With DFT-PBEsol, we obtain for LaIrAs in I4_1md a phonon-limited resistivity at 300 K along the best direction of 133.27 μΩ cm, a ratio of the highest to the lowest resistivity by direction of 1.04, a phonon-limited resistivity at 77 K by Ziman's formula of 29.42 μΩ cm, a rise of the phonon-limited resistivity with temperature at 300 K of 0.34 % per K, a Drude lifetime of the electrons at 300 K of 4.1 fs and a plasma energy in PBEsol of 2.98 eV. Calculations on MgRuGe in P4/nmm with DFT-PBEsol yield a phonon-limited resistivity at 300 K along the best direction of 16.38 μΩ cm, a ratio of the highest to the lowest resistivity by direction of 6.26, a phonon-limited resistivity at 77 K by Ziman's formula of 3.46 μΩ cm, a rise of the phonon-limited resistivity with temperature at 300 K of 0.36 % per K, a Drude lifetime of the electrons at 300 K of 24.1 fs and a plasma energy in PBEsol of 2.98 eV. Calculations on MgAg7 in P-6m2 with DFT-PBEsol yield a phonon-limited resistivity at 300 K along the best direction of 2.71 μΩ cm and a ratio of the highest to the lowest resistivity by direction of 1.17. Calculations on Li2Al3Sn in P4/mmm with DFT-r2SCAN yield a phonon-limited resistivity at 300 K along the best direction of 6.88 μΩ cm, a ratio of the highest to the lowest resistivity by direction of 4.70, a phonon-limited resistivity at 77 K by Ziman's formula in r2SCAN of 1.33 μΩ cm, a rise of the phonon-limited resistivity with temperature at 300 K in r2SCAN of 0.372 % per K, a Drude lifetime of the electrons at 300 K in r2SCAN of 8.1 fs and a plasma energy in r2SCAN of 8.05 eV. With DFT-PBEsol, we obtain for La2Ge2S in R-3m a phonon-limited resistivity at 300 K along the best direction of 36.83 μΩ cm, a ratio of the highest to the lowest resistivity by direction of 3.19, a phonon-limited resistivity at 77 K by Ziman's formula of 9.71 μΩ cm, a rise of the phonon-limited resistivity with temperature at 300 K of 0.35 % per K, a Drude lifetime of the electrons at 300 K of 6.4 fs and a plasma energy in PBEsol of 3.99 eV. With DFT-r2SCAN, we obtain for TiNb2Au2 in I4mm a phonon-limited resistivity at 300 K along the best direction of 28.82 μΩ cm, a ratio of the highest to the lowest resistivity by direction of 2.48, a phonon-limited resistivity at 77 K by Ziman's formula in r2SCAN of 5.66 μΩ cm, a rise of the phonon-limited resistivity with temperature at 300 K in r2SCAN of 0.362 % per K, a Drude lifetime of the electrons at 300 K in r2SCAN of 11.0 fs and a plasma energy in r2SCAN of 3.51 eV. With DFT-r2SCAN, we obtain for Ru3B5 in P-6m2 a phonon-limited resistivity at 300 K along the best direction of 10.81 μΩ cm, a ratio of the highest to the lowest resistivity by direction of 2.30, a phonon-limited resistivity at 77 K by Ziman's formula in r2SCAN of 1.06 μΩ cm, a rise of the phonon-limited resistivity with temperature at 300 K in r2SCAN of 0.439 % per K, a Drude lifetime of the electrons at 300 K in r2SCAN of 22.8 fs and a plasma energy in r2SCAN of 4.01 eV. Calculations on PdCu3Be2 in P4/mmm with DFT-r2SCAN yield a phonon-limited resistivity at 300 K along the best direction of 6.56 μΩ cm, a ratio of the highest to the lowest resistivity by direction of 1.01, a phonon-limited resistivity at 77 K by Ziman's formula in r2SCAN of 0.90 μΩ cm, a rise of the phonon-limited resistivity with temperature at 300 K in r2SCAN of 0.393 % per K, a Drude lifetime of the electrons at 300 K in r2SCAN of 13.8 fs and a plasma energy in r2SCAN of 7.34 eV. With DFT-PBEsol, we obtain for RhSn in P-62m a phonon-limited resistivity at 300 K along the best direction of 2.31 μΩ cm, a ratio of the highest to the lowest resistivity by direction of 18.80, a phonon-limited resistivity at 77 K by Ziman's formula of 1.12 μΩ cm, a rise of the phonon-limited resistivity with temperature at 300 K of 0.35 % per K, a Drude lifetime of the electrons at 300 K of 28.4 fs and a plasma energy in PBEsol of 5.24 eV. Calculations on La2MgSi2Te2 in R-3m with DFT-r2SCAN yield a phonon-limited resistivity at 300 K along the best direction of 30.48 μΩ cm, a ratio of the highest to the lowest resistivity by direction of 19.14, a phonon-limited resistivity at 77 K by Ziman's formula in r2SCAN of 5.36 μΩ cm, a rise of the phonon-limited resistivity with temperature at 300 K in r2SCAN of 0.389 % per K, a Drude lifetime of the electrons at 300 K in r2SCAN of 9.6 fs and a plasma energy in r2SCAN of 3.38 eV. Calculations on Pd2B in Pnnm with DFT-PBEsol yield a phonon-limited resistivity at 300 K along the best direction of 7.55 μΩ cm, a ratio of the highest to the lowest resistivity by direction of 3.06, a phonon-limited resistivity at 77 K by Ziman's formula of 2.05 μΩ cm, a rise of the phonon-limited resistivity with temperature at 300 K of 0.37 % per K, a Drude lifetime of the electrons at 300 K of 13.6 fs and a plasma energy in PBEsol of 5.73 eV. Calculations on MgRh2Tl in Fm-3m with DFT-PBEsol yield a phonon-limited resistivity at 300 K along the best direction of 5.27 μΩ cm, a ratio of the highest to the lowest resistivity by direction of 1.00, a phonon-limited resistivity at 77 K by Ziman's formula of 0.94 μΩ cm, a rise of the phonon-limited resistivity with temperature at 300 K of 0.35 % per K, a Drude lifetime of the electrons at 300 K of 36.0 fs and a plasma energy in PBEsol of 5.08 eV. Calculations on Pd3Tl2Se2 in R-3m with DFT-r2SCAN yield a phonon-limited resistivity at 300 K along the best direction of 77.82 μΩ cm, a ratio of the highest to the lowest resistivity by direction of 1.06, a phonon-limited resistivity at 77 K by Ziman's formula in r2SCAN of 17.41 μΩ cm, a rise of the phonon-limited resistivity with temperature at 300 K in r2SCAN of 0.343 % per K, a Drude lifetime of the electrons at 300 K in r2SCAN of 6.8 fs and a plasma energy in r2SCAN of 3.01 eV. With DFT-PBEsol, we obtain for ZrBe2 in P6_3/mmc a phonon-limited resistivity at 300 K along the best direction of 37.93 μΩ cm, a ratio of the highest to the lowest resistivity by direction of 1.73, a phonon-limited resistivity at 77 K by Ziman's formula of 4.82 μΩ cm, a rise of the phonon-limited resistivity with temperature at 300 K of 0.43 % per K, a Drude lifetime of the electrons at 300 K of 17.1 fs and a plasma energy in PBEsol of 2.55 eV. With DFT-PBEsol, we obtain for Ca2PdPt2 in Immm a phonon-limited resistivity at 300 K along the best direction of 14.07 μΩ cm, a ratio of the highest to the lowest resistivity by direction of 1.62, a phonon-limited resistivity at 77 K by Ziman's formula of 3.20 μΩ cm, a rise of the phonon-limited resistivity with temperature at 300 K of 0.35 % per K, a Drude lifetime of the electrons at 300 K of 22.5 fs and a plasma energy in PBEsol of 3.62 eV. Calculations on NaAuZn in P4/nmm with DFT-PBEsol yield a phonon-limited resistivity at 300 K along the best direction of 13.79 μΩ cm, a ratio of the highest to the lowest resistivity by direction of 3.32 and a resistivity at 300 K of a square wire 8 nm wide of 27.4 μΩ cm. Calculations on Ti2TlC MAX phase with DFT-r2SCAN yield a phonon-limited resistivity at 300 K along the best direction of 8.95 μΩ cm, a ratio of the highest to the lowest resistivity by direction of 5.23, a phonon-limited resistivity at 77 K by Ziman's formula in r2SCAN of 1.22 μΩ cm, a rise of the phonon-limited resistivity with temperature at 300 K in r2SCAN of 0.422 % per K, a Drude lifetime of the electrons at 300 K in r2SCAN of 31.2 fs and a plasma energy in r2SCAN of 3.58 eV. With DFT-PBEsol, we obtain for hafnium indium carbide MAX phase in P6_3/mmc a phonon-limited resistivity at 300 K along the best direction of 9.00 μΩ cm, a ratio of the highest to the lowest resistivity by direction of 4.93, a phonon-limited resistivity at 77 K by Ziman's formula of 1.90 μΩ cm, a rise of the phonon-limited resistivity with temperature at 300 K of 0.38 % per K, a Drude lifetime of the electrons at 300 K of 24.2 fs and a plasma energy in PBEsol of 4.06 eV. Calculations on RbPd2As2 in C2/m with DFT-r2SCAN yield a phonon-limited resistivity at 300 K along the best direction of 29.15 μΩ cm, a ratio of the highest to the lowest resistivity by direction of 72.84, a phonon-limited resistivity at 77 K by Ziman's formula in r2SCAN of 9.84 μΩ cm, a rise of the phonon-limited resistivity with temperature at 300 K in r2SCAN of 0.35 % per K, a Drude lifetime of the electrons at 300 K in r2SCAN of 9.2 fs and a plasma energy in r2SCAN of 3.21 eV. With DFT-PBEsol, we obtain for PtCdIn in P4/nmm a phonon-limited resistivity at 300 K along the best direction of 5.90 μΩ cm, a ratio of the highest to the lowest resistivity by direction of 1.21 and a resistivity at 300 K of a square wire 8 nm wide of 16.9 μΩ cm. Calculations on Ni2BeSi2 in P-3m1 with DFT-PBEsol yield a phonon-limited resistivity at 300 K along the best direction of 6.20 μΩ cm, a ratio of the highest to the lowest resistivity by direction of 1.19 and a resistivity at 300 K of a square wire 8 nm wide of 21.1 μΩ cm. Calculations on LiBaSnGe in Cmcm with DFT-PBEsol yield a phonon-limited resistivity at 300 K along the best direction of 28.61 μΩ cm, a ratio of the highest to the lowest resistivity by direction of 9.69, a phonon-limited resistivity at 77 K by Ziman's formula of 8.66 μΩ cm, a rise of the phonon-limited resistivity with temperature at 300 K of 0.35 % per K, a Drude lifetime of the electrons at 300 K of 6.1 fs and a plasma energy in PBEsol of 4.37 eV. With DFT-r2SCAN, we obtain for LaGa2 in P6/mmm a phonon-limited resistivity at 300 K along the best direction of 44.20 μΩ cm, a ratio of the highest to the lowest resistivity by direction of 2.09, a phonon-limited resistivity at 77 K by Ziman's formula in r2SCAN of 11.32 μΩ cm, a rise of the phonon-limited resistivity with temperature at 300 K in r2SCAN of 0.34 % per K, a Drude lifetime of the electrons at 300 K in r2SCAN of 6.2 fs and a plasma energy in r2SCAN of 3.84 eV. Calculations on V4AlGeC2 in P-6m2 with DFT-PBEsol yield a phonon-limited resistivity at 300 K along the best direction of 11.80 μΩ cm, a ratio of the highest to the lowest resistivity by direction of 4.75, a phonon-limited resistivity at 77 K by Ziman's formula of 1.30 μΩ cm, a rise of the phonon-limited resistivity with temperature at 300 K of 0.44 % per K, a Drude lifetime of the electrons at 300 K of 20.4 fs and a plasma energy in PBEsol of 3.87 eV.